DFT results

- Sc$_2$YMgO (P4/mmm), neutral O monovacancy (V$_{O}$), relative to the pure elements, supercell of 30 atoms: SevenNet-l3i5 (machine-learned potential) formation energy 6.1 eV
- MnNaCs$_2$H$_6$ (P$\bar{3}$m1), neutral Mn monovacancy (V$_{Mn}$), relative to the pure elements, supercell of 60 atoms: PET-OMat-S (machine-learned potential) formation energy 1.7 eV
- Al$_3$InSc$_3$N$_7$ (Cm), neutral Al monovacancy (V$_{Al}$) (site 3 of 3), relative to the pure elements, supercell of 42 atoms: OFR2 (remark: doubtful: it includes the strain energy of another functional's geometry) formation energy 7.4 eV
- RbLiHgF6 (P312), neutral Li interstitial, 27-atom cell, from the pure elements: HSE06 (remark: doubtful: it includes the strain energy of another functional's geometry) formation energy -7.6 eV
- PdPbO$_2$ (Imma), neutral Pb-on-Pd antisite defect (Pb$_{Pd}$), relative to the pure elements, supercell of 32 atoms: PBEsol formation energy 0.4 eV
- ordered Hf$_{0.5}$Zr$_{0.5}$N (P$\bar{6}$m2), neutral Hf monovacancy (V$_{Hf}$), relative to the pure elements, supercell of 48 atoms: PBEsol formation energy 4.3 eV
- AlSnS2 (R-3m), neutral Al-on-Sn antisite, 28-atom cell, from the pure elements: vdW-DF-C09 (remark: doubtful: it includes the strain energy of another functional's geometry) formation energy 0.3 eV
- TiZrHfTe$_6$ (P3m1), neutral Zr self-interstitial (Zr$_{i}$), relative to the pure elements, supercell of 36 atoms: optB88-vdW (remark: doubtful: it includes the strain energy of another functional's geometry) formation energy -0.4 eV
- NiPt$_3$Ti$_4$Ge$_4$ (Amm2), neutral Ge monovacancy (V$_{Ge}$) (next to 4 Pt), relative to the pure elements, supercell of 24 atoms: r²SCAN+rVV10 formation energy 3.9 eV
- WRu3Si2 (P4/mmm), neutral N interstitial, 24-atom cell, from the pure elements: SCAN (remark: doubtful: it includes the strain energy of another functional's geometry) formation energy -0.4 eV
- MgCd2Zn4O7 (Cm), neutral O interstitial, 42-atom cell, from the pure elements: HSE06 (remark: doubtful: it includes the strain energy of another functional's geometry) formation energy 1.4 eV
- La3Ir4P4 (Immm), neutral N interstitial, 33-atom cell, from the pure elements: PBEsol formation energy 0.5 eV
- Pd$_9$Y$_2$La (P4/mmm), neutral N at an interstitial site (N$_{i}$), relative to the pure elements, supercell of 24 atoms: r2SCAN formation energy 1.6 eV
- NiLa$_2$Ba$_2$Te$_2$O$_{12}$ (R$\bar{3}$), neutral La-on-Te antisite defect (La$_{Te}$), relative to the pure elements, supercell of 38 atoms: r²SCAN+rVV10 (remark: doubtful: it includes the strain energy of another functional's geometry) formation energy 0.2 eV
- Ni$_3$Mg$_2$As (R$\bar{3}$m), neutral Ni monovacancy (V$_{Ni}$), relative to the pure elements, supercell of 24 atoms: PET-OMat-S (machine-learned potential) formation energy 1.1 eV
- InAl2P3 (R3), neutral P vacancy (site 1 of 4), 48-atom cell, from the pure elements: vdW-DF2 (remark: doubtful: it includes the strain energy of another functional's geometry) formation energy 4.7 eV